Task: estimate the r2SCAN meta-GGA result for Al-doped Σ11 (113)[1-10] symmetric tilt grain boundary in fcc Cu (Cu-site substitution at the site of greatest compression, GB area per solute 0.85 nm²) (remark: this method missed its lab check).
Answer: segregation energy from substitutional solution in bulk copper (negative when the solute is bound) 0.01 eV